First-principles data

With AM05, we obtain for Sn<sub>3</sub>SiO<sub>8</sub> (Immm, no. 71) an electron effective mass of 0.23 m_e. Calculations on Pt<sub>6</sub>MgAl (Fm-3m, no. 225) with EAM (force field) yield a lowest optical phonon at the zone centre (negative if imaginary) of 61.08 cm⁻¹. Calculations on Na<sub>4</sub>Be<sub>4</sub>AsP<sub>3</sub> (I4mm, no. 107) with AM05 yield a mean electronic relative permittivity of 7.710 and a long-wavelength refractive index (mean over directions) of 2.777. With DFT (r2SCAN), we obtain for Ir2In2B (Immm) (at 3 GPa) a volume of 15.7 Å³/atom. With GFN1-xTB (tight binding), we obtain for InB<sub>3</sub>P<sub>4</sub> (P-4m2, no. 115) a volume of 15.0 Å³/atom. With hybrid DFT (HSE06), we obtain for NiZnAl<sub>4</sub> (I4<sub>1</sub>/amd, no. 141) a calculated band gap of 0.00 eV. Calculations on Sb2S5 (C2/c) with r²SCAN+D3(BJ)-ATM yield a formation energy of -0.05 eV/atom. Calculations on V<sub>2</sub>Zn<sub>5</sub>Pt (C222, no. 21) with DFT (r2SCAN) yield a density of 9.121 g/cm³, a mean distance to the nearest neighbour of 2.651 Å, a lattice constant a of 5.664 Å, a lattice constant b of 7.049 Å, a lattice constant c of 5.690 Å and a mean distance from the Pt site to its 12 nearest neighbours of 2.730 Å. With hybrid DFT (HSE06), we obtain for Sr<sub>2</sub>Ag (Pnnm, no. 58) a lowest optical phonon at the zone centre (negative if imaginary) of 40.16 cm⁻¹. Calculations on Ru<sub>2</sub>CuNi (Pmm2, no. 25) with DFT (PBEsol) yield a bulk modulus of 261 GPa. With r²SCAN+D3(BJ), we obtain for VS<sub>2</sub> (R3m, no. 160) (-3.6% axial strain in the [1-100] direction) a lowest optical phonon at the zone centre (negative if imaginary) of 218.0 cm⁻¹. With PET-MAD-S 1.6+D3(BJ) (machine-learned potential), we obtain for KClF<sub>2</sub> (C2/m, no. 12) (remark: doubtful: it relaxed to a cell whose proportions differ from the given one's by over 8%) a bulk modulus of 20 GPa. Calculations on wurtzite BeS (P63mc) (+2% biaxial strain in the (0001) plane) with AM05 yield an energy relative to the unstrained cell of 7.690 meV/atom and a mean in-plane stress, positive in tension of 4.215 GPa. Calculations on HfWSi (Pnma, no. 62) with DFT (r2SCAN) yield a formation energy of -0.65 eV/atom. With DD-r²SCANH, we obtain for GeSi<sub>5</sub>N<sub>8</sub> (F-43m, no. 216) (pressure: 6 GPa) a calculated band gap of 5.58 eV. With DFT (PBEsol), we obtain for MgSnP<sub>2</sub>O<sub>8</sub> (C2/m, no. 12) (under biaxial strain of -1.5% in the (100) plane, other dimensions fixed) an energy relative to the unstrained cell of 4.191 meV/atom and a mean in-plane stress, positive in tension of -4.062 GPa. With DFT (PBEsol), we obtain for Sr<sub>3</sub>VPO<sub>8</sub> (R3m, no. 160) a lowest optical phonon at the zone centre (negative if imaginary) of -74.09 cm⁻¹. Calculations on CdMg<sub>4</sub>S<sub>2</sub>Te<sub>3</sub> (Cm, no. 8) with WC yield an electron effective mass of 0.18 m_e. Calculations on Cu<sub>3</sub>Sn (P6<sub>3</sub>/mmc, no. 194) (-2% equibiaxial strain in (0001)) with hybrid DFT (HSE06) yield a lowest optical phonon at the zone centre (negative if imaginary) of 86.69 cm⁻¹. Calculations on ZrSnSe3Te (P3m1) (on the lattice of ZrPtSe3Te) with r²SCAN+rVV10 yield a mean distance to the nearest neighbour of 2.718 Å and a mean distance from the Sn site to its 6 nearest neighbours of 2.779 Å. Calculations on ScIrPtSn (I-4m2) with OFR2 yield a volume of 16.7 Å³/atom. With DFT (r2SCAN), we obtain for K<sub>2</sub>B<sub>2</sub>ZrO<sub>6</sub> (R-3m, no. 166) a calculated smallest direct gap of 4.123 eV. Calculations on Ag<sub>2</sub>Ga<sub>2</sub>GeO<sub>6</sub> (C2/m, no. 12) (pressure: 3 GPa) with PET-OMAD-S (machine-learned potential) yield a lowest optical phonon at the zone centre (negative if imaginary) of 65.20 cm⁻¹. Calculations on Nb<sub>3</sub>B<sub>4</sub> (Immm, no. 71) with WC yield a density of states within about 0.2 eV of the Fermi level of 0.303 states/eV per atom.